DFT results

According to the RPA on formation and cohesion (on r²SCAN's orbitals), Ga8La3 (space group Immm, no. 71) has a formation energy by the RPA of -0.69 eV per atom.
At the the RPA on formation and cohesion (on r²SCAN's orbitals) level, B27 titanium monosilicide (remark: from hcp Ti) shows a formation energy by the RPA of -0.69 eV per atom. As measured, it has a formation enthalpy of -39.2 kcal/mol, or -0.85 eV/atom (orthorhombic).
According to the RPA on formation and cohesion (on r²SCAN's orbitals), Fe5Ir3 (space group Cmmm) has a formation energy by the RPA of -0.15 eV per atom and a cohesive energy by the RPA of 5.50 eV per atom.
At the the RPA on formation and cohesion (on r²SCAN's orbitals) level, A15 SnMo3 (space group Pm-3n, no. 223) (remark: from white Sn) shows a formation energy by the RPA of -0.03 eV per atom.